Computed values

When an ordered alloy formed by replacing 1 out of every 8 Si atoms with B in Si [Fd-3m, no. 227] (neutral Si7B cell of symmetry P-43m, in shear on (111) along [11-2], other stresses relaxed) is calculated with DFT (r2SCAN), the interatomic distance of the Si-Si neighbours stretched most by the load at 0% strain in shear is 2.345 Å, the interatomic distance of the Si-Si neighbours stretched most by the load at 1.4% strain in shear is 2.349 Å, the interatomic distance of the Si-Si neighbours stretched most by the load at 3.5% strain in shear is 2.355 Å, the interatomic distance of the Si-Si neighbours stretched most by the load at 7% strain in shear is 2.365 Å, the interatomic distance of the Si-Si neighbours stretched most by the load at 10.5% strain in shear is 2.375 Å and the interatomic distance of the Si-Si neighbours stretched most by the load at 14% strain in shear is 2.389 Å.
We ran DFT (r2SCAN) on CoSi2 [Fm-3m] (fluorite-type structure, under a constant hydrostatic tension of 2 GPa, in tension along [111], other stresses relaxed, stress and strain counted from the hydrostatic state) (remark: the structure may change to another form before the highest stress) and found that its length of the most stretched Si–Si bond at 9.4% tensile strain is 2.878 Å, its length of the most stretched Si–Si bond at 10% tensile strain is 2.894 Å, its length of the most stretched Si–Si bond at 12.5% tensile strain is 2.943 Å, its length of the most stretched Si–Si bond at 15% tensile strain is 2.988 Å, its length of the most stretched Si–Si bond at 17.5% tensile strain is 3.030 Å and its length of the most stretched Si–Si bond at 20% tensile strain is 3.070 Å.